crystal, symmetry, case, method, remark, energy of formation [eV/atom], experimental value
Ta2NbC3, "P-3m1, #164", -, BLYP, doubtful: it includes the strain energy of another functional's geometry, -0.61, -
ullmannite-type PdSbS, -, -, PET-OMAD-S (machine-learned potential), -, -0.46, -
Ti3CN2, "Immm, #71", -, MACE-MPA-0 (machine-learned potential), -, -1.52, -
InAlO3, "Cm, #8", -, LDA, doubtful: it includes the strain energy of another functional's geometry, -2.47, -
HfTiSi2O8, "Imm2, #44", -, GGA-PBEsol, -, -2.96, -
HfSn2SSe5, Cm, -, PET-OMat-S+D3(BJ) (machine-learned potential), -, -0.69, -
Al4P2AsSb, "Cm, #8", -, PBE+D3(BJ), doubtful: it includes the strain energy of another functional's geometry, -0.36, -
Pt3PdSi4, "P2_1/m, #11", -, SevenNet-0 (machine-learned potential), -, -0.65, -
cubic sodium tetraselenoantimonate, -, -, GGA-PBEsol, -, -0.70, -
In2CS, "R3m, #160", -, GGA-PBE, doubtful: it includes the strain energy of another functional's geometry, 0.24, -
Sn2Pt2S3Se5, -, 2D slab, GGA-PBEsol, doubtful: it includes the strain energy of another functional's geometry, -0.40, -
Ni3AuIn2, "I4mm, #107", -, MACE-MPA-0 (machine-learned potential), -, -0.04, -
HfTiGe2O8, "P-1, #2", -, LDA, doubtful: it includes the strain energy of another functional's geometry, -2.76, -
ZrSnGeSiO8, P-1, -, GGA-PBE, -, -2.13, -
ScIn2AlO6, R3, -, GGA-PBEsol, -, -2.48, -
TaMoSe4, -, 2D slab, WC, -, -0.71, -
V4Fe4BiSb3, "P-43m, #215", -, r²SCAN, -, 0.01, -
HfTi2ZrO8, "P422, #89", -, SevenNet-l3i5 (machine-learned potential), -, -3.20, -
SnGeSi2O8, "C2, #5", -, GGA-PBEsol, -, -2.19, -
Al2PSb, "Pmn2_1, #31", -, PBE+D4, -, -0.31, -
WMo2VSO7, Cm, -, r²SCAN, doubtful: it includes the strain energy of another functional's geometry, -1.92, -
CuSn4, "Ccce, #68", -, SCAN, doubtful: it includes the strain energy of another functional's geometry, 0.08, -
NbWS4, "Cm, #8", "2D slab, thickness 1 layer", vdW-DF-cx, doubtful: it includes the strain energy of another functional's geometry, -1.10, -
MgV2O6 (magnesium metavanadate), "C2/m, #12", -, GGA-PBE, -, -2.43, formation enthalpy -2208.3 kJ/mol (298 K)
HfZrSeS5, "Pm, #6", "2D slab, thickness 1 layer", LDA, doubtful: it includes the strain energy of another functional's geometry, -1.41, -
Hf5NbC6, C2/m, -, GGA-PBE, -, -0.96, -
Hf2RuNi, "P4/mmm, #123", -, GGA-PBEsol, -, -0.57, -
TiCuAl, "P3m1, #156", -, GGA-PBE, -, -0.07, -
H5P3O10, P-1, -, LDA, -, -1.92, -
Zn4SiGe3N8, "P1, #1", -, PET-MAD-S 1.6 (machine-learned potential), -, -0.44, -
α-GaPO4, P3121, -, MACE-MPA-0 (machine-learned potential), -, -2.30, formation enthalpy -1413 kJ/mol (trigonal)
In6Te3SeS2, -, 2D slab, r²SCAN, -, -0.56, -